| formula | symmetry | case | theory | 50% thermal conductivity accumulation frequency at 100 nm grain size [cm^-1] | 90% thermal conductivity accumulation frequency at 100 nm grain size [cm^-1] |
|---|---|---|---|---|---|
| barium phosphide (BaP) | Pbca | calculated at 600 K | r2SCAN+rVV10 | 42 | 82 |
| MnFeSiO4 | Pnma | at 600 K | r2SCAN+U | 84 | 411 |
| AgAsO2 | C2 | at 300 K | r²SCAN | 38 | 522 |
| zincospiroffite (Zn2Te3O8) | - | calculated at 300 K | r²SCAN | 47 | 276 |
| Ba7Br2Cl12 | P-6 | at 300 K | r2SCAN+rVV10 | 29 | 117 |
| magnesium zinc nickel fluoride (MgZnNiF6) | P-31c | calculated at 600 K | r2SCAN+U | 76 | 221 |
| barium zirconium oxide (Ba6ZrO8) | Fm-3m | calculated at 300 K | r²SCAN | 56 | 307 |
| cobalt gold sulfide (CoAuS2) | P63/mmc | calculated at 300 K | r²SCAN | 146 | 252 |
| indium aluminum arsenide (InAl2As3) | Cc | calculated at 300 K | r2SCAN+rVV10 | 65 | 163 |
| YInS3 | P21/m | at 300 K | r2SCAN+rVV10 | 42 | 221 |
| barium calcium selenide (BaCa2Se3) | P-3m1 | calculated at 300 K | r2SCAN+rVV10 | 76 | 128 |
| ScGaO3 | R-3 | at 300 K | r²SCAN | 115 | 280 |